CuNiPdLa₂(010) surface (space group P2₁/m, No. 11), 8.3 Å thin film
functional: HSE06
near-Fermi-level density of states (DOS, window half-width ≈ 0.2 eV): 0.552 states/eV per atom

MgCa₂Ba (space group P4/mmm, No. 123)
functional: PBEsol+D3
near-Fermi-level density of states (DOS, window half-width ≈ 0.2 eV): 1.342 states/eV per atom
⟨v_F⟩: 2.594 10⁵ m/s

Ti3Mo2Al (space group P4/mmm)
functional: PBEsol
near-Fermi-level density of states (DOS, window half-width ≈ 0.2 eV): 0.989 states/eV per atom
G_Hill: 40.62 GPa
aggregate Young's modulus Y (VRH): 112.0 GPa
C11: 239.4 GPa
C12: 123.0 GPa
C13: 110.4 GPa

Mo₂WNb₃, (001)-oriented slab, ~14 Å slab cut parallel to the {110} planes of the cubic parent structure
functional: HSE06
near-Fermi-level density of states (DOS, window half-width ≈ 0.2 eV): 0.702 states/eV per atom

TaSeTe (space group P3m1, No. 156)
functional: r2SCAN+D3(BJ)
near-Fermi-level density of states (DOS, window half-width ≈ 0.2 eV): 0.598 states/eV per atom
⟨v_F⟩: 4.808 10⁵ m/s

SrIrNiZn, (11-20) film, about 8 Å thick, with Ru for the outermost Ir
functional: HSE06
near-Fermi-level density of states (DOS, window half-width ≈ 0.2 eV): 0.348 states/eV per atom
spin polarization near E_F: -9.88 %
largest local spin magnetic moment μ_spin: 1.219 μB

CaZnAl (space group Imm2)
functional: HSE06
near-Fermi-level density of states (DOS, window half-width ≈ 0.2 eV): 0.318 states/eV per atom

ZnNi₂Mo, (110)-oriented slab, around 7 Å in thickness
functional: vdW-DF-cx
near-Fermi-level density of states (DOS, window half-width ≈ 0.2 eV): 0.719 states/eV per atom

ZnCo₂Si (space group P4/mmm, No. 123)
functional: optPBE-vdW
near-Fermi-level density of states (DOS, window half-width ≈ 0.2 eV): 0.539 states/eV per atom
⟨v_F⟩: 3.038 10⁵ m/s

GaCu₂Pt₅(100) surface (space group Pbam, No. 55), 8.1 Å thin film
functional: PBEsol
near-Fermi-level density of states (DOS, window half-width ≈ 0.2 eV): 0.878 states/eV per atom

Rh₂BaGeP(100) surface (space group I4mm, No. 107), 6.0 Å thin film
functional: HSE12s+SOC
near-Fermi-level density of states (DOS, window half-width ≈ 0.2 eV): 0.385 states/eV per atom

RhIr₂Fe, (100)-oriented slab, ~8 Å thick ({110} of the parent tetragonal lattice)
functional: r2SCAN
near-Fermi-level density of states (DOS, window half-width ≈ 0.2 eV): 0.949 states/eV per atom
spin polarization near E_F: -10.37 %
largest local spin magnetic moment μ_spin: 3.363 μB